Calculated properties

Calculations on inverse Heusler CoMn2Ge (F-43m) (+3.6% uniaxial strain along [110]) with TM (remark: doubtful) yield a density of electronic states g(E) within roughly 0.2 eV on either side of the Fermi level of 0.687 states/eV per atom, an average Fermi velocity of 1.489 10⁵ m/s, a spin polarization ratio near the Fermi energy of 99.61 % and a maximum site-projected spin moment of 2.780 Bohr magnetons.
Calculations on ordered PtSn0.5Si0.5 (P21/m) with LDA yield a density of electronic states g(E) within roughly 0.2 eV on either side of the Fermi level of 0.335 states/eV per atom.